1. Au2 In1 Sb1 (P4/mmm): DFT (r2SCAN) K_0 83 GPa
2. Co4 Ni1 Rh1 Ru2 (P4/mmm): DFT (PBEsol) K_0 256 GPa
3. Cu1 Pd1 Sr1 Zn1 (R3m): DFT (PBEsol) K_0 57 GPa
4. Ag1 Cr1 Li1 O4 (I-4): MACE-MPA-0 (machine-learned potential) K_0 32 GPa
5. Pd5 Si1 Ta1 (P4/mmm): DFT (PBEsol) K_0 211 GPa
6. Be3 Hg1 Se7 Zn3 (R3m): SevenNet-0 (machine-learned potential) K_0 65 GPa
7. Mg4RuAg3 (P4/mmm): DFT (r2SCAN) K_0 81 GPa
8. niobium (Im-3m): GFN1-xTB (tight binding) K_0 99 GPa [lab value: bulk modulus = 170 GPa (polycrystal, 293 K)]
9. Hf2 Ir1 Ru1 (Fm-3m): MACE-MPA-0 (machine-learned potential) K_0 186 GPa
10. Br4 Cs2 Ge1 (I4/mmm): WC K_0 19 GPa
11. Bi2 Cu1 U1 (P4/nmm): DFT (PBEsol) (remark: not the ground state) K_0 81 GPa
12. ZrTaC2 (P-3m1): HSEsol K_0 302 GPa
13. Sr2ZnPBi (P21/m): MACE-MPA-0 (machine-learned potential) K_0 31 GPa
14. Mg2 O5 Y2 (P63/mmc): MACE-MPA-0 (machine-learned potential) K_0 117 GPa
15. C3 Hf2 Ta2 (C2/m): MACE-MPA-0 (machine-learned potential) K_0 243 GPa
16. Fe3 Nb2 (I4/mmm): PET-OMat-S (machine-learned potential) K_0 170 GPa